Simulation summary

With r2SCAN+rVV10, we obtain for a niobium atom occupying a titanium lattice site (Nb$_\text{Ti}$) (6-fold site) in cubic Ti-Ni compound Ti$_2$Ni [Fd-3m] (substitution level 1/16) an average DOS within approximately ±0.4 eV of the Fermi level of 1.242 states/eV per atom.

With HSE06, we obtain for rhombohedral Mg-La-Pt-Al compound MgLaPt$_4$Al$_2$ [R-3m] an average DOS within approximately ±0.2 eV of the Fermi level of 0.325 states/eV per atom.

With PBEsol, we obtain for the (110) tetragonal Hf-Co-Zn compound Hf$_5$CoZn$_4$ surface [P4/mmm] (4.6 Å thick film) a surface energy per unit area of 1.94 J/m^2.

Calculations on tetragonal rubidium copper gold chloride Rb$_2$CuAuCl$_6$ [I4/mmm] with LC-ωPBE yield a calculated band gap of 5.71 eV.

With r2SCAN+SOC, we obtain for the (110) B2 AlGd surface [Pm-3m] (7.6 Å thick film) a calculated band gap of 0.00 eV.

With r2SCAN, we obtain for the point defect Sr_Ba in Ba2NbIrO6 [Fm-3m, no. 225] (substitution level 1/8) a length of lattice vector a of 8.108 Å, an average of the 12 shortest interatomic distances from the doping site of 2.832 Å and a per-atom volume change ΔV/V$_0$ of -0.589 %.

Calculations on the (11-20) surface of SrMg2F6 [P-31m] (10.5 Å film) with HSEsol yield an electron affinity of 1.78 eV.

Calculations on a germanium atom occupying an antimony lattice site (Ge$_\text{Sb}$) in hexagonal Ti$_4$C$_2$SbP [P-6m2] (substitution level 1/4) with LDA (remark: doubtful: it includes the strain energy of another functional's geometry) yield an energy of substitution of -0.66 eV.

With r2SCAN, we obtain for a vanadium atom occupying a molybdenum lattice site (site 1 of 2) in triclinic lithium aluminum molybdate [P-1] (substitution level 1/8) a total magnetic moment per cell of 1 μ_B and a maximum atom-resolved spin moment of 0.670 μ_B.

With r2SCAN, we obtain for the (100) tetragonal Sn$_2$Si$_3$C$_2$Ge$_3$ surface [I-4m2] (7.5 Å thick film) (remark: doubtful: the cells may differ in a second way, such as a distortion that only some of them made, so their differences needn't come from the stated change) a workfunction of 4.87 eV.

With r2SCAN, we obtain for the (11-20) surface of PtCuAl [P-3m1] (4.2 Å film) a workfunction of 4.78 eV.

With HSE06, we obtain for N substituting for O (next to 1 Cd, 2 Mg and 1 Sn) in Mg3CdSn2O8 [Imm2] (1 in 16) (remark: doubtful: it includes the strain energy of another functional's geometry) an energy of substitution of 5.34 eV.

With PBEsol, we obtain for the (100) surface of Fe7Ir [I4/mmm] (6.0 Å film) a net spin moment of 2.34 Bohr magnetons per atom.

Calculations on the (100) tetragonal Sc-In-Al compound Sc$_5$In$_2$Al surface [I4/mmm] (11.1 Å thick film) with PBEsol yield an average DOS within approximately ±0.2 eV of the Fermi level of 1.504 states/eV per atom.

Calculations on triclinic Mn-Fe compound Mn$_2$Fe$_5$ [P-1] with PBEsol (remark: without LO-TO splitting) yield a highest-frequency Γ mode without LO–TO splitting of 338 cm^-1.

With r2SCAN, we obtain for the (100) tetragonal francium magnesium fluoride Fr$_2$MgF$_4$ surface [I4/mmm] (4.2 Å thick film) a surface energy per unit area of 0.32 J/m^2.